Computed values

formula; method; result
CH3NCH adsorbed on the Al-terminated RuAl(100) surface; rev-vdW-DF2; "shortest C–Al bond length between adsorbate and surface 2.05 Å; shortest N–Al bond length between adsorbate and surface 2.02 Å; d_max(C-H) within the adsorbate 1.11 Å; d_max(C-N) within the adsorbate 1.46 Å"
CH2CCHCCH2* on Al-terminated θ-CuAl2(001); rev-vdW-DF2; "shortest C–Al bond length between adsorbate and surface 1.98 Å; maximum C–C bond distance in the adsorbate 1.51 Å"